r2SCAN gives the H-C pair (H_i–C_O) in α-quartz silica (P3221, No. 154) (net spin 1 μB at charge 0 and 0 μB at charge -1) (remark: such barriers missed their lab check, and real ones can be far lower) a classical barrier for electron capture at charge state 0 (configuration-coordinate diagram) of 0.31 eV, a Marcus barrier for electron capture in charge state 0 of 0.28 eV and a Marcus activation energy for hole capture by the defect in charge state -1 of 2.19 eV.
r2SCAN gives a N interstitial (N_i) in m-hafnia (net spin 0 μB at charge +1 and 1 μB at charge 0, in a metastable form at charge 0) (remark: one vibration describes it poorly; the host also self-traps holes; such barriers missed their lab check, and real ones can be far lower) a classical hole-capture energy barrier from the crossing of the configuration-coordinate curves, initial charge 0 of 0.06 eV.
r2SCAN predicts that the vacancy-Si pair (V_N–Si_N) in beta-silicon nitride (on the N site with 3 Si neighbours at a mean 1.74 Å and the N site with 3 Si neighbours at a mean 1.74 Å, net spin 0 μB at charge -2 and 1 μB at charge -3) (remark: such barriers missed their lab check, and real ones can be far lower) has a classical barrier for electron capture at charge state -2 (configuration-coordinate diagram) of 0.07 eV and a Marcus barrier for electron capture in charge state -2 of 0.07 eV.
DD-r²SCAN gives Au on Si's site next to interstitial H in diamond cubic Si (Fd-3m) (net spin 1 μB at charge -1 and 0 μB at charge -2) (remark: such barriers missed their lab check, and real ones can be far lower) a classical barrier for electron capture at charge state -1 (configuration-coordinate diagram) of 0.00 eV, a Marcus barrier for electron capture in charge state -1 of 0.00 eV and a Marcus activation energy for hole capture by the defect in charge state -2 of 1.42 eV.
DD-r²SCAN predicts that W incorporated on the Ga sublattice (W_Ga) in GaN (gallium nitride) (net spin 1 μB at charge +2 and 2 μB at charge +1) (remark: from an extrapolated curve; such barriers missed their lab check, and real ones can be far lower) has a classical hole-capture energy barrier from the crossing of the configuration-coordinate curves, initial charge +1 of 0.72 eV.
HISS gives an Ir interstitial (Ir_i) in 4H-silicon carbide (P63mc, No. 186) (net spin 1 μB at charge 0 and 0 μB at charge -1) (remark: such barriers missed their lab check, and real ones can be far lower) a classical barrier for electron capture at charge state 0 (configuration-coordinate diagram) of 0.36 eV, a Marcus barrier for electron capture in charge state 0 of 0.17 eV and a Marcus activation energy for hole capture by the defect in charge state -1 of 1.03 eV.